Compound; Space group; System; Method; Average DOS within approximately ±0.2 eV of the Fermi level [states/eV per atom]
SrPdSi3; I4mm; (100) surface, 4.3 Å film; r2SCAN+SOC; 0.500